Calculated properties

| crystal | system | method | remark | E$_B$(Ta 4f7/2) − E$_B$(substrate Ta 4f7/2) [eV] |
|---|---|---|---|---|
| distorted cubic TaN(100) without adsorbates | surface Ta atom (bonded to 5 N, and to Cl of the adsorbate; 0.6 Å below the adsorbate-free surface's top heavy atom; one of 2 alike) beside intact adsorbed AlCl3, surface coverage 0.65 nm⁻² | PBEsol ΔSCF on r2SCAN+rVV10 geometries | its lab check passed, but had no case like this; the thin slab distorts; the surface is metastable, as it has a lower form; the slab is probably too thin, so it may be 0.4 eV off | -0.13 |